Task: estimate the optB86b-vdW result for ordered K2Cd0.5Zn0.5Sn (#12) (remark: doubtful: the gap is so narrow that the bands may be crossed or inverted).
Answer: calculated band gap 0.14 eV

Task: estimate the HSE06 result for CsHg2AlTe4 (#23).
Answer: calculated band gap 2.16 eV

Task: estimate the LDA result for gamma-MoC (P-6m2) (+1.8% shear strain between [0001] and [11-20]).
Answer: calculated band gap 0.00 eV
Experiment gives unstrained MoC (phase not stated) a band gap of 0 eV (a metal, no gap).

Q: What does N12-SX give for ordered Zr0.5Ti0.5PdSi (#115) (P-4m2 ordered phase, 33% dissimilar pairs)?
A: The calculated band gap is 0.00 eV.

Task: estimate the HSE06 result for Ca2Lu2O5 (#123).
Answer: calculated band gap 3.13 eV

Task: estimate the HSE06 result for NiWSe4 (#13) ([100] axis strained uniaxially by -0.75%).
Answer: calculated band gap 0.00 eV

Q: What does HSE06 give for YFeGa (#129)?
A: The calculated band gap is 0.00 eV.

Task: estimate the PBEsol+DMFT result for post-perovskite Fe2O3 (Cmcm) (-1.2% biaxial strain in the (010) plane).
Answer: calculated band gap 3.16 eV
As measured, unstrained Fe2O3 (hematite, R-3c) has a band gap of 2.2 eV (direct).

Q: What does HSE06 give for CdGeGa2O5 (P3m1)?
A: The calculated band gap is 1.50 eV.

Task: estimate the TPSS result for Zr3Pd2NiAl3 (#189) ([11-20] axis strained uniaxially by -1%).
Answer: calculated band gap 0.00 eV

Q: What does HSE06 give for Co3RuAg6Cu6 (#6) ([100] axis strained uniaxially by +0.5%)?
A: The calculated band gap is 0.00 eV.

Q: What does GGA-PBEsol give for Mn4Ga2GeC (P-3m1)?
A: The calculated band gap is 0.00 eV.